| Formula | Theory | Remark | Diffusion barrier for hops on the terrace above the step [eV] | Step-descent barrier by hopping, from the upper step edge [eV] | Step-edge (Ehrlich–Schwoebel) barrier for interlayer hopping, descent saddle minus terrace saddle [eV] | Push-out barrier for step descent, from the upper edge [eV] | Ehrlich–Schwoebel barrier for exchange (step-descent saddle energy minus terrace saddle energy) [eV] |
|---|---|---|---|---|---|---|---|
| individual Fe adatom at the Ti(0001) B-step with triangular microfacets | PBEsol | the same calculation in r2SCAN+rVV10 missed its lab check on barriers; the adatom is metastable, as it's lower once it enters or rearranges the surface; functionals disagree on its spin | 0.250 | 1.271 | 1.007 | 0.219 | -0.045 |